{"compound": "orthorhombic ordered TiSi₀.₅Ge₀.₅", "space_group": "Pmmm, #47", "system": "gallium-for-germanium substitution (Ga(Ge)), at a (100) biaxial strain of -1.2% (ordered structure's axes), site fraction 1/8", "method": "SevenNet-0 (machine-learned potential)", "energy of substitution [eV]": -0.4}
{"compound": "cubic ordered HgTe₀.₇₅S₀.₂₅", "space_group": "P4̄3m, #215", "system": "phosphorus-for-tellurium substitution (P(Te)), 1/12 substitution", "method": "PBE+D3", "remark": "doubtful: it includes the strain energy of another functional's geometry", "energy of substitution [eV]": 0.7}